## Ca2NiPt3As4 in P-4m2
r2SCAN meta-GGA results
plasma frequency: 3.93 eV
rms Fermi velocity: 4.64 ×10⁵ m/s
resistivity times mean free path: 17.0 ×10⁻¹⁶ Ω m²
lowest plasma frequency: 3.28 eV
highest plasma frequency: 4.22 eV
resistivity times mean free path along best axis: 14.4 ×10⁻¹⁶ Ω m²

## Mg2Pd2Pt3 in C2/m
r2SCAN meta-GGA results
plasma frequency: 3.13 eV
rms Fermi velocity: 2.78 ×10⁵ m/s
resistivity times mean free path: 17.9 ×10⁻¹⁶ Ω m²
lowest plasma frequency: 2.93 eV
highest plasma frequency: 3.36 eV
resistivity times mean free path along best axis: 16.0 ×10⁻¹⁶ Ω m²

## Ag<sub>3</sub>PdCa<sub>6</sub> in P2<sub>1</sub>/m, No. 11
r2SCAN meta-GGA results
plasma frequency: 2.64 eV
rms Fermi velocity: 3.64 ×10⁵ m/s
resistivity times mean free path: 28.0 ×10⁻¹⁶ Ω m²
lowest plasma frequency: 2.49 eV
highest plasma frequency: 2.74 eV
resistivity times mean free path along best axis: 25.8 ×10⁻¹⁶ Ω m²

## SnCs<sub>2</sub>As in Pbcm, No. 57
r2SCAN+rVV10 results
plasma frequency: 1.72 eV
rms Fermi velocity: 5.28 ×10⁵ m/s
resistivity times mean free path: 105 ×10⁻¹⁶ Ω m²
lowest plasma frequency: 0.47 eV
highest plasma frequency: 2.88 eV
resistivity times mean free path along best axis: 41.1 ×10⁻¹⁶ Ω m²

## Co<sub>12</sub>Lu<sub>2</sub>P<sub>7</sub> in P-6, No. 174
r2SCAN meta-GGA results
plasma frequency: 1.35 eV
rms Fermi velocity: 1.47 ×10⁵ m/s
resistivity times mean free path: 42.5 ×10⁻¹⁶ Ω m²
lowest plasma frequency: 1.06 eV
highest plasma frequency: 1.79 eV
resistivity times mean free path along best axis: 23.1 ×10⁻¹⁶ Ω m²

## Al<sub>4</sub>Pt<sub>3</sub>Y<sub>2</sub>Si in P-4m2, No. 115
r2SCAN meta-GGA results
plasma frequency: 4.63 eV
rms Fermi velocity: 5.03 ×10⁵ m/s
resistivity times mean free path: 13.2 ×10⁻¹⁶ Ω m²
lowest plasma frequency: 2.46 eV
highest plasma frequency: 5.40 eV
resistivity times mean free path along best axis: 9.86 ×10⁻¹⁶ Ω m²

## AuSrGe in P6<sub>3</sub>/mmc, No. 194
r2SCAN meta-GGA results
plasma frequency: 4.50 eV
rms Fermi velocity: 6.37 ×10⁵ m/s
resistivity times mean free path: 18.1 ×10⁻¹⁶ Ω m²
lowest plasma frequency: 2.22 eV
highest plasma frequency: 5.28 eV
resistivity times mean free path along best axis: 14.0 ×10⁻¹⁶ Ω m²

## Mn<sub>2</sub>Ag<sub>3</sub>Cl<sub>8</sub> in C2/m, No. 12
r2SCAN+U+rVV10 results
plasma frequency: 0.96 eV
rms Fermi velocity: 1.37 ×10⁵ m/s
resistivity times mean free path: 85.7 ×10⁻¹⁶ Ω m²
lowest plasma frequency: 0.22 eV
highest plasma frequency: 1.31 eV
resistivity times mean free path along best axis: 55.6 ×10⁻¹⁶ Ω m²

## GaCrVC in P-3m1, No. 164
r2SCAN meta-GGA results
plasma frequency: 1.90 eV
rms Fermi velocity: 1.76 ×10⁵ m/s
resistivity times mean free path: 26.5 ×10⁻¹⁶ Ω m²
lowest plasma frequency: 1.08 eV
highest plasma frequency: 2.20 eV
resistivity times mean free path along best axis: 20.0 ×10⁻¹⁶ Ω m²

## Ca4MgRh in C2/c
r2SCAN meta-GGA results
plasma frequency: 3.04 eV
rms Fermi velocity: 4.13 ×10⁵ m/s
resistivity times mean free path: 23.7 ×10⁻¹⁶ Ω m²
lowest plasma frequency: 2.92 eV
highest plasma frequency: 3.21 eV
resistivity times mean free path along best axis: 20.6 ×10⁻¹⁶ Ω m²

## AlZn<sub>2</sub>Ag<sub>2</sub> in C2/c, No. 15
r2SCAN meta-GGA results
plasma frequency: 7.70 eV
rms Fermi velocity: 12.9 ×10⁵ m/s
resistivity times mean free path: 11.1 ×10⁻¹⁶ Ω m²
lowest plasma frequency: 7.53 eV
highest plasma frequency: 7.91 eV
resistivity times mean free path along best axis: 10.5 ×10⁻¹⁶ Ω m²

## Sr6PdPt2 in P-31m
r2SCAN meta-GGA results
plasma frequency: 2.15 eV
rms Fermi velocity: 3.69 ×10⁵ m/s
resistivity times mean free path: 43.1 ×10⁻¹⁶ Ω m²
lowest plasma frequency: 1.62 eV
highest plasma frequency: 2.37 eV
resistivity times mean free path along best axis: 36.8 ×10⁻¹⁶ Ω m²